Crystal  Symmetry  System  Theory  Remark  Work function Φ [eV]
La2Pt2Au  P4/mbm  (101) slab, 12.1 Å thick  HSE06  -  2.71
Fe2Co3  R-3m  (10-11) slab, 6.4 Å thick  PBEsol  not the ground state  4.64
La4InTe3  I4/mmm  (100) slab, 12.8 Å thick  r2SCAN  -  3.09
YNi2In  R-3m  (11-20) surface, 4.4 Å film  PBEsol  -  3.12
GaSe  -  Cl substituting for Se in a sheet, 1 in 18  r2SCAN  doubtful  3.63
Ta2MoPd  P4/mmm  (110) slab, 4.6 Å thick  PBEsol  -  4.48
NiSiSe  -  (100)-oriented film, ~8 Å thick, outermost Se replaced by Te  LDA  doubtful  4.76
LaZrCu  Cmcm  (100) surface, 10.1 Å film  HSE06  -  3.12